According to r²SCAN, Ca3As2P in No. 189 has a length of lattice vector a of 7.772 angstrom and a unit cell dimension c of 5.865 angstrom.

According to r²SCAN, Mn incorporated on the vanadium sublattice (Mn_V) in tetragonal scheelite BiVO4 (1-in-4 replacement) has a length of lattice vector a of 5.107 angstrom, a unit cell dimension c of 11.64 angstrom, a ⟨d⟩ from the doped site to its 4 NNs of 1.699 angstrom and a change in average atomic volume of -0.355 %.